Simulation summary

| crystal | space group | case | functional | remark | result |
|---|---|---|---|---|---|
| Lu1 Mg3 | Pm-3m | - | DFT-LDA | - | DOS within ~0.2 eV of EF 0.798 states/eV per atom; average Fermi velocity 5.269 10⁵ m/s |
| Au3 I1 N1 Rb1 | P3m1 | - | DFT (PBE) | doubtful: it relaxed to a cell whose proportions differ from the given one's by over 8% | DOS within ~0.2 eV of EF 0.062 states/eV per atom |
| Ge1 Sn1 | Fmmm | shear strain of +2.25% between the [010] and [100] directions | RPBE | - | DOS within ~0.2 eV of EF 0.403 states/eV per atom |
| Pb3 Si5 | Pmm2 | under uniaxial strain of -1% in the [100] direction | DFT (PBEsol) | - | DOS within ~0.2 eV of EF 0.308 states/eV per atom; strain energy 0.431 meV per atom; σ_uniaxial (tensile > 0) -0.515 GPa |
| BaCrSb2 | I4/mmm | at 6 GPa | DFT (PBE) | - | DOS within ~0.2 eV of EF 0.689 states/eV per atom; largest on-site spin moment 3.039 Bohr magnetons |
| Ag1 Cd1 | P-6m2 | in the CdZn lattice | DFT-LDA | - | DOS within ~0.2 eV of EF 0.276 states/eV per atom; average Fermi velocity 12.43 10⁵ m/s |
| Ir1 Mn3 | P63/mmc | - | DFT (PBE) | - | DOS within ~0.2 eV of EF 1.109 states/eV per atom |
| PtAl2 (platinum dialuminide) | I4/mmm | (001) plane strained biaxially by -3% | PW91 | - | DOS within ~0.2 eV of EF 0.222 states/eV per atom; average Fermi velocity 9.925 10⁵ m/s; strain energy 25.90 meV per atom; direction-averaged in-plane stress σip (positive for tension) -9.299 GPa |
| C2 Hf1 Si1 V2 | P3m1 | biaxially strained by -3.6% in the (0001) plane, cell otherwise fixed | DFT (PBE) | - | DOS within ~0.2 eV of EF 0.681 states/eV per atom; direction-averaged in-plane stress σip (positive for tension) -17.28 GPa |
| C2 Cr3 Mn3 Zn2 | P-4m2 | - | r²SCAN+rVV10 | - | DOS within ~0.2 eV of EF 0.476 states/eV per atom; spin polarisation near the Fermi level 23.53 %; largest on-site spin moment 2.970 Bohr magnetons |
| Cu1 Ta1 | R-3m | (0001) plane strained biaxially by +1.5% | WC | - | DOS within ~0.2 eV of EF 0.763 states/eV per atom; average Fermi velocity 5.176 10⁵ m/s |
| C1 Hf1 N2 Ti2 | P3m1 | - | DFT-LDA | - | DOS within ~0.2 eV of EF 0.347 states/eV per atom |
| V6GaSi | Pm-3 | - | DFT (PBEsol) | - | DOS within ~0.2 eV of EF 1.619 states/eV per atom |
| P1 Pb1 Sb1 Zn1 | Pmm2 | - | DFT (PBE) | doubtful | DOS within ~0.2 eV of EF 0.177 states/eV per atom |
| Ni3Al4 | C2/m | -2% uniaxial strain along [010] | DFT (PBEsol) | - | DOS within ~0.2 eV of EF 0.479 states/eV per atom; strain energy 1.322 meV per atom; σ_uniaxial (tensile > 0) -1.754 GPa |
| As2 Ga1 Tl1 | P4/mmm | in the TlInAs2 lattice | DFT (PBEsol) | - | DOS within ~0.2 eV of EF 0.381 states/eV per atom; average Fermi velocity 8.938 10⁵ m/s |